Simulation summary

At the DFT (PBEsol) level, Ga5AlP6 (P3m1) (uniaxial strain ε = -1% along [1-100]) shows a direction-averaged hole mass m_h (harmonic mean) of 0.264 m₀.

At the DFT (PBE) level, a two-dimensional crystal of InSe (indium(II) selenide) shows an effective mass of electrons of 0.36 m₀.

At the PET-MAD-S 1.6 (machine-learned potential) level, Al3AsSb2 (I-4m2) (remark: without LO-TO splitting) shows a maximum zone-center phonon frequency (no LO-TO splitting) of 350 cm-1.

At the DFT (PBEsol) level, InGaBi2 (R3m) shows a calculated bandgap energy of 0.00 eV.

According to r2SCAN+rVV10, B2 CoTi has a magnetic moment of 0.45 Bohr magnetons per atom.

At the r2SCAN meta-GGA level, Fe3SO6 (R3) (at 15 GPa) shows a magnetic moment of 0.40 Bohr magnetons per atom.

At the RPBE level, Al4AsSb3 (Cm) (remark: doubtful) shows an effective mass of electrons of 0.13 m₀.

According to MACE-MPA-0 (machine-learned potential), In2GaAlS6 (R3) (remark: without LO-TO splitting) has a maximum zone-center phonon frequency (no LO-TO splitting) of 328 cm-1.